DFT results

Q: What does DD-PBE0 give for AgAuGa₂O₄ in C2?
A: The calculated bandgap is 1.92 eV.